Formula & Space group & Method & Result \\
\hline
CdAl$_{4}$P$_{4}$Se & I$\bar{4}$, no. 82 & r2SCAN meta-GGA & net magnetic moment μ 0.00 Bohr magnetons per atom \\
Ba$_{3}$Ti$_{3}$O$_{8}$ & C2/m, no. 12 & r2SCAN meta-GGA & V/N 14.0 Å^3/atom \\
Cs$_{2}$Ti$_{4}$O$_{9}$ & C2/m, no. 12 & HSE06 hybrid DFT & computed band gap 4.85 eV \\
Ca2TaMoO6 & P21/c & r²SCAN+U & V/N 12.3 Å^3/atom \\